Crystal	Space group	Method	Result
hexagonal SrSi<sub>4</sub>O<sub>9</sub>	#188	GGA-PBEsol	elastic stiffness coefficient c<sub>33</sub> 311.7 GPa; elastic stiffness coefficient c<sub>44</sub> 65.65 GPa; highest zone-center phonon frequency of the computed cell 1145 cm^-1; Hill-averaged Poisson ratio 0.277; polycrystalline longitudinal sound velocity 8.286 km s⁻¹; shear sound speed (polycrystalline) 4.602 km s⁻¹
YZrB4	P6/mmm	HSE06	elastic stiffness coefficient c<sub>33</sub> 418.3 GPa; elastic stiffness coefficient c<sub>44</sub> 219.5 GPa; Hill-averaged Poisson ratio 0.115; polycrystalline longitudinal sound velocity 9.392 km s⁻¹; shear sound speed (polycrystalline) 6.195 km s⁻¹; Debye temperature from elastic constants 907.5 K
rhombohedral HfMgO<sub>3</sub>	#161	GGA-PBEsol	elastic stiffness coefficient c<sub>33</sub> 265.0 GPa; elastic stiffness coefficient c<sub>44</sub> 99.78 GPa; Hill-averaged Poisson ratio 0.267; polycrystalline longitudinal sound velocity 6.334 km s⁻¹; shear sound speed (polycrystalline) 3.572 km s⁻¹; Debye temperature from elastic constants 528.0 K
tetragonal GaTiLu	#129	GGA-PBEsol	elastic stiffness coefficient c<sub>33</sub> 158.8 GPa; elastic stiffness coefficient c<sub>44</sub> 48.10 GPa; direction-averaged Drude plasma frequency 2.804 eV; intraband plasma frequency ω<sub>p</sub> (E ∥ ab) 3.003 eV; free-carrier plasma energy in the c direction 2.358 eV; product of resistivity and electron mean free path, averaged over directions 16.64 10⁻¹⁶ Ω m²